| Formula | Symmetry | Case | Theory | Remark | Electron affinity χ [eV] | measured |
|---|---|---|---|---|---|---|
| FrNa2SbS4 (100) | I-42m | 7.3 Å slab | r2SCAN | - | 3.3 | - |
| BSe | - | sheet | r²SCAN-L | - | 2.6 | - |
| fergusonite DyNbO4 (010) | - | 5.5 Å slab | mBEEF | - | 6.2 | - |
| PdSe6I2 | P-1 | sheet, 3 layers | rVV10 | - | 4.9 | - |
| alpha-AgVO3 (001) | - | 7.9 Å slab | r²SCAN+D3(BJ) | - | 4.8 | - |
| In2TeS4 (100) | I4/m | 7.3 Å slab | r2SCAN | - | 4.1 | - |
| SrO (10-11) | P6_3/mmc | 14.9 Å slab | rVV10 | - | 3.1 | SrO (Fm-3m): electron affinity = 1 eV |
| CoS2O6F2 | P-3 | atomically thin sheet, 1L | r2SCAN | - | 4.6 | - |
| Li2CaI4 (110) | C2/m | 8.6 Å slab | LDA | - | 2.9 | - |
| LaBiO2Te (100) | I4mm | 6.1 Å slab | HSE03 | - | 4.1 | - |
| α-NaVO3 | C2/c | (110) surface, 13.8 Å film | r²SCAN+D3(BJ) | - | 4.0 | - |
| Sb6Se2Te7 | Cm | atomically thin sheet, 2-layer | r²SCAN+D3(BJ) | doubtful | 4.2 | - |